Simulation summary

At the PBEsol+D3(BJ) level, a (010) slab of monoclinic lanthanum gold sulfide (LaAuS2) (space group C2/m, monoclinic) (film 6.9 angstroms in thickness) (remark: doubtful: it includes the strain energy of another functional's geometry) shows a surface energy γ of 0.85 J/m^2.
At the DFT (r2SCAN) level, the (111) surface of WMo (space group Fd-3m) (14.5 Å film) shows a surface energy γ of 3.68 J/m^2.
According to BEEF-vdW, a (11-20) slab of hexagonal lutetium gold silicide (LuAuSi) (space group P-6m2, hexagonal) (film 8.5 angstroms in thickness) (remark: doubtful: it includes the strain energy of another functional's geometry) has a surface energy γ of 1.34 J/m^2.
At the DFT (r2SCAN) level, the (101) surface of Sc2HfIn3 (space group P4/mmm) (12.2 Å film) shows a surface energy γ of 1.34 J/m^2.
According to MACE-MPA-0 (machine-learned potential), a (100) slab of tetragonal intermetallic RhPtNi2 (space group I-4m2, tetragonal) (film 5.5 angstroms in thickness) has a surface energy γ of 2.04 J/m^2.
According to hybrid DFT (HSE06), a (001) slab of monoclinic intermetallic Pd6Au5Ag (space group P2/m, monoclinic) (film 20.6 angstroms in thickness) (remark: doubtful: it includes the strain energy of another functional's geometry) has a surface energy γ of 1.06 J/m^2.
At the hybrid DFT (HSE06) level, the (11-20) surface of Ta3TiC4 (space group R-3m) (7.8 Å film) (remark: doubtful: it includes the strain energy of another functional's geometry) shows a surface energy γ of 3.72 J/m^2.
According to DFT (LDA), the (110) surface of B2 ScAg (space group Pm-3m) (12.0 Å film) (remark: doubtful: it includes the strain energy of another functional's geometry) has a surface energy γ of 1.50 J/m^2.
At the BLYP level, the (010) surface of Ru2PtCuAl2 (space group Cmmm) (12.6 Å film) shows a surface energy γ of 1.73 J/m^2.
According to DFT-PBEsol, a (110) slab of cubic intermetallic CaPdBi (space group F-43m, cubic) (film 9.5 angstroms in thickness) has a surface energy γ of 0.77 J/m^2.
At the DFT (r2SCAN) level, a (100) slab of orthorhombic potassium silver fluoride (KAgF3) (space group Pnma, orthorhombic) (film 12.3 angstroms in thickness) shows a surface energy γ of 0.31 J/m^2.
At the hybrid DFT (HSE06) level, a (110) slab of tetragonal intermetallic NbIr8 (space group I4/mmm, tetragonal) (film 5.8 angstroms in thickness) (remark: doubtful: it includes the strain energy of another functional's geometry) shows a surface energy γ of 3.12 J/m^2.